At the DFT-PBEsol level, the (010) surface of Al5P2As2Sb (Imm2) (8.1 Å film) shows a specific surface energy of 0.79 J m⁻².
At the DFT-PBE level, the wurtzite GaAs (10-10) surface (3.5 Å film) (remark: doubtful: it includes the strain energy of another functional's geometry) shows a specific surface energy of 0.41 J m⁻². Experiment gives GaAs (zinc-blende, F-43m) a surface energy of 0.86 J/m² ((110) face).
At the DFT-PBE level, the Pd (111) surface (20.5 Å film) shows a specific surface energy of 1.27 J m⁻². Experimentally, Pd (fcc, Fm-3m) has a mean surface energy of 2.1 J/m².
According to DFT (r2SCAN), the orthorhombic Ge1 O4 Si1 (100) surface (Cmmm) (12.3 Å film) (remark: doubtful: it includes the strain energy of another functional's geometry) has a specific surface energy of 1.36 J m⁻².
At the PET-OMat-S (machine-learned potential) level, the rock-salt ScP (110) surface (Fm-3m) (3.7 Å film) shows a specific surface energy of 1.24 J m⁻².
According to DFT (r2SCAN), the monoclinic S3 Sb4 Te3 (010) surface (C2/m) (4.1 Å film) (remark: doubtful: it includes the strain energy of another functional's geometry) has a specific surface energy of 0.07 J m⁻².
According to PET-OMAD-S (machine-learned potential), the tetragonal Pb4 S3 Sn1 Te2 (010) surface (I4mm) (9.3 Å film) has a specific surface energy of 0.24 J m⁻².
At the SevenNet-l3i5 (machine-learned potential) level, the orthorhombic Al2 As2 Ga3 P3 (100) surface (Imm2) (5.9 Å film) shows a specific surface energy of 0.76 J m⁻².
At the DFT-PBEsol level, the Heusler VMn2Al (110) surface (10.1 Å film) (remark: doubtful) shows a specific surface energy of 2.79 J m⁻².
According to EAM (force field), the (010) surface of Ta2W3 (Fmmm) (4.6 Å film) has a specific surface energy of 2.29 J m⁻².
At the DFT-PBEsol level, the (100) surface of TeSe (C2) (22.0 Å film) (remark: doubtful: it includes the strain energy of another functional's geometry) shows a specific surface energy of 0.51 J m⁻².
At the DFT-PBE level, the orthorhombic Cr1 Nb1 P1 (001) surface (Pnma) (3.7 Å film) shows a specific surface energy of 2.36 J m⁻².
At the MACE-MPA-0 (machine-learned potential) level, the (11-20) surface of LiCdO2 (R-3m) (4.8 Å film) shows a specific surface energy of 0.81 J m⁻².
According to DFT-PBE, the (110) surface of fluorite-type PtGa2 (Fm-3m) (4.2 Å film) (remark: doubtful: it includes the strain energy of another functional's geometry) has a specific surface energy of 0.93 J m⁻².
According to DFT (r2SCAN), the hexagonal Pt2 Sn3 (0001) surface (P63/mmc) (6.5 Å film) has a specific surface energy of 0.83 J m⁻².
According to SevenNet-0 (machine-learned potential), the tetragonal B2 Cr1 Mo1 (110) surface (I41md) (5.4 Å film) has a specific surface energy of 2.63 J m⁻².
According to AM05, the (10-10) surface of MgIn5 (P-62m) (5.0 Å film) (remark: doubtful: it includes the strain energy of another functional's geometry) has a specific surface energy of 0.54 J m⁻².
At the DFT-PBE level, the orthorhombic Ge1 N2 Sn1 (010) surface (Ima2) (11.7 Å film) shows a specific surface energy of 0.97 J m⁻².
According to DFT-PBE, the orthorhombic O4 Si1 Ti1 (010) surface (Cmmm) (15.6 Å film) (remark: doubtful: it includes the strain energy of another functional's geometry) has a specific surface energy of 0.92 J m⁻².
According to DFT-PBEsol, the (100) surface of HfZrS4 (I-4m2) (7.6 Å film) (remark: doubtful: it includes the strain energy of another functional's geometry) has a specific surface energy of 0.46 J m⁻².
According to DFT-PBEsol, the orthorhombic Fe1 Mn1 Ni2 (110) surface (Pmmm) (4.0 Å film) (remark: not the ground state) has a specific surface energy of 2.37 J m⁻².
According to DFT-PBEsol, the tetragonal Ba1 Cd1 F1 P1 (100) surface (P4/nmm) (6.6 Å film) (remark: doubtful: it includes the strain energy of another functional's geometry) has a specific surface energy of 0.73 J m⁻².
According to DFT (LDA), the (11-20) surface of SrPtAs (P63/mmc) (8.4 Å film) has a specific surface energy of 1.14 J m⁻².
According to DFT (r2SCAN), the orthorhombic LiGaS2 (010) surface (15.8 Å film) (remark: doubtful: it includes the strain energy of another functional's geometry) has a specific surface energy of 0.55 J m⁻².